Simulation summary

According to r²SCAN, an In atom (bonded to 6 O; 3.88 Å from the defect) at interstitial H (charge -1; as H on metal; nearest metals Ga at 1.5 Å, In at 2.0 Å, In at 2.8 Å, Ga at 3.1 Å and In at 3.5 Å) in amorphous In-Ga mixed oxide with a molar In-to-Ga ratio of 1:1 (remark: such values missed their lab check, which had only other elements; a learned potential made the glass; usually not the lowest form at this charge) has a C_Q (e²qQ/h) of ¹¹⁵In of 308 MHz and an asymmetry parameter η of the electric field gradient tensor of 0.33.
According to HSE06 on r2SCAN geometries, an In atom (bonded to 6 O; 3.72 Å from the defect) at an O vacancy (charge 0; the missing O was bonded to 2 In and 1 Ga; nearest metals In at 1.5 Å, In at 2.0 Å, Ga at 2.1 Å, Ga at 3.2 Å and Zn at 3.4 Å) in amorphous mixed oxide of indium, gallium and zinc in the atomic proportions 2:1:2 (remark: such values missed their lab check, which had only other elements; a learned potential made the glass) has a C_Q (e²qQ/h) of ¹¹⁵In of -143 MHz.
According to HSE06 on r2SCAN geometries, an In atom (bonded to 5 O at 2.02 to 2.26 Å) in amorphous In-Ga-Zn oxide (In:Ga:Zn = 3:1:1) (defect-free, quenched sample 5) (remark: such values missed their lab check, which had only other elements; a learned potential made the glass) has a C_Q (e²qQ/h) of ¹¹⁵In of -255 MHz.
At the HSE06 on r2SCAN geometries level, an In atom (bonded to 5 O and 1 H; to 6 O without the defect; 2.30 Å from the defect) at an O vacancy holding one H (charge +1; as H on metal; the missing O was bonded to 2 In and 1 Ga; nearest metals Ga at 1.8 Å, In at 2.2 Å, In at 2.3 Å, In at 3.6 Å and Ga at 3.7 Å) in amorphous mixed oxide of indium, gallium and zinc in the atomic proportions 3:2:1 (remark: such values missed their lab check, which had only other elements; a learned potential made the glass) shows a C_Q (e²qQ/h) of ¹¹⁵In of 213 MHz.
According to HSE06 on r2SCAN geometries, an In atom (bonded to 5 O; 3.75 Å from the defect) at interstitial H (charge -1; as a hydroxyl; nearest metals In at 2.5 Å, In at 2.6 Å, In at 2.6 Å, In at 2.8 Å and In at 2.9 Å) in amorphous In-Zn mixed oxide with a molar In-to-Zn ratio of 5:1 (remark: such values missed their lab check, which had only other elements; a learned potential made the glass; it may ionize in a larger cell; metals trap two of the electrons, and in HSE06 such forms are almost never as stable as charge +1) has a C_Q (e²qQ/h) of ¹¹⁵In of -249 MHz.
According to r²SCAN, an In atom (bonded to 5 O; 2.63 Å from the defect) at an O vacancy holding two H (charge +2; as one H on metal and a hydroxyl; the missing O was bonded to 2 In and 1 Ga; nearest metals Ga at 1.9 Å, In at 2.2 Å, In at 2.2 Å, In at 3.4 Å and In at 3.7 Å) in amorphous In-Ga mixed oxide with a molar In-to-Ga ratio of 2:1 (remark: such values missed their lab check, which had only other elements; a learned potential made the glass) has a C_Q (e²qQ/h) of ¹¹⁵In of 279 MHz and an asymmetry parameter η of the electric field gradient tensor of 0.67.
At the r²SCAN level, an In atom (with a share of the trapped electrons; neighbours O at 2.20, 2.31, 2.38 and 2.39 Å; nearest metal Zn at 2.74 Å; 3.99 Å from the defect) at interstitial H (charge -1; as a hydroxyl; nearest metals Zn at 2.5 Å, Ga at 2.5 Å, Ga at 2.6 Å, Zn at 2.9 Å and Ga at 3.1 Å) in amorphous mixed oxide of indium, gallium and zinc in the atomic proportions 1:2:1 (remark: such values missed their lab check, which had only other elements; a learned potential made the glass; it may ionize in a larger cell; metals trap two of the electrons, and in HSE06 such forms are almost never as stable as charge +1; includes a lasting rearrangement of the glass; the sign means little, as η is near 1) shows a C_Q (e²qQ/h) of ¹¹⁵In of 200 MHz and an asymmetry parameter η of the electric field gradient tensor of 0.98.
According to LAK on r2SCAN geometries, an In atom (bonded to 6 O; to 5 O without the defect; 2.53 Å from the defect) at an O vacancy holding two H (charge +2; as one H on metal and a hydroxyl; the missing O was bonded to 3 In and 1 Zn; nearest metals In at 2.1 Å, In at 2.1 Å, In at 2.6 Å, Zn at 2.9 Å and In at 3.2 Å) in amorphous In-Zn mixed oxide with a molar In-to-Zn ratio of 2:1 (remark: such values missed their lab check, which had only other elements; a learned potential made the glass; the sign means little, as η is near 1) has a C_Q (e²qQ/h) of ¹¹⁵In of -211 MHz.
At the r²SCAN level, an In atom (bonded to 5 O; to 6 O without the defect; 2.51 Å from the defect) at an O vacancy (charge +2; the missing O was bonded to 3 In and 2 Zn; nearest metals In at 2.3 Å, Zn at 2.5 Å, In at 2.5 Å, Zn at 2.5 Å and In at 2.6 Å) in amorphous mixed oxide of indium, gallium and zinc in the atomic proportions 4:1:1 (remark: such values missed their lab check, which had only other elements; a learned potential made the glass; includes a lasting rearrangement of the glass) shows a C_Q (e²qQ/h) of ¹¹⁵In of 185 MHz and an asymmetry parameter η of the electric field gradient tensor of 0.75.
At the HSE06 on r2SCAN geometries level, an In atom (bonded to 5 O at 2.06 to 2.31 Å) in amorphous mixed oxide of indium, gallium and zinc in the atomic proportions 1:1:4 (no defects, quench #5) (remark: such values missed their lab check, which had only other elements; a learned potential made the glass) shows a C_Q (e²qQ/h) of ¹¹⁵In of -297 MHz.
According to LAK on r2SCAN geometries, an In atom (with a share of the trapped electrons; neighbours O at 2.15, 2.25, 2.26, 2.26 and 2.47 Å; nearest metal Zn at 2.60 Å; 4.14 Å from the defect) at interstitial H (charge -1; as a hydroxyl; nearest metals Zn at 2.5 Å, Zn at 2.5 Å, Zn at 2.7 Å, Ga at 2.8 Å and In at 3.1 Å) in amorphous mixed oxide of indium, gallium and zinc in the atomic proportions 1:1:2 (remark: such values missed their lab check, which had only other elements; a learned potential made the glass; it may ionize in a larger cell; metals trap two of the electrons, and in HSE06 such forms are almost never as stable as charge +1; includes a lasting rearrangement of the glass) has a C_Q (e²qQ/h) of ¹¹⁵In of 86 MHz and an asymmetry parameter η of the electric field gradient tensor of 0.67.
According to HSE06 on r2SCAN geometries, an In atom (bonded to 6 O; 2.15 Å from the defect) at an O vacancy (charge +2; the missing O was bonded to 1 In and 2 Ga; nearest metals Ga at 2.1 Å, In at 2.1 Å, Ga at 2.2 Å, Ga at 2.6 Å and Ga at 3.4 Å) in amorphous In-Ga mixed oxide with a molar In-to-Ga ratio of 1:2 (remark: such values missed their lab check, which had only other elements; a learned potential made the glass) has a C_Q (e²qQ/h) of ¹¹⁵In of -125 MHz.